HSE06 ΔSCF on r²SCAN+rVV10 geometries gives a Hf atom (in C13H17HfO; bonded to O and 10 C, and to O of the surface) of the adsorbed product of the step O-H* + Hf(MeCp)2Me(OMe) → O-Hf(MeCp)2(OMe)* + CH4 on hydroxylated (-111) face of monoclinic-phase HfO2 bearing 2.3 terminal and 2.3 bridging OH groups per square nanometer (at a coverage of 0.76/nm²) (remark: its lab check passed, but had no case like this; the product may have lower forms; less sure for a transition metal in a compound) a hafnium 4f7/2 core-electron binding energy shift (ΔCEBE) from the same level in the substrate of 0.03 eV.